Calculated properties

Within r²SCAN+rVV10, a short-circuited IrO2(110)/P4mm-PbTiO3(001)/IrO2(110) heterostructure with O-terminated IrO2 at both interfaces (11 cation planes thick, ending in TiO2, rutile IrO2 strained to fit the film, abrupt single-domain model, at the interface that the polarization points toward) (remark: not checked against measurements; an electrode reconstructed; the film reconstructed here) is found to have a number of contacts from film Ti to electrode O, normalized by interface area of 8.0 per nm², a closest Ti(film)···O(electrode) contact of 1.85 angstrom, an average Ti–O contact length (Ti in the film, O in the electrode) of 1.99 angstrom, a number of contacts from film O to electrode Ir, normalized by interface area of 4.0 per nm², a closest O(film)···Ir(electrode) contact of 1.99 angstrom and an average O–Ir contact length (O in the film, Ir in the electrode) of 2.04 angstrom.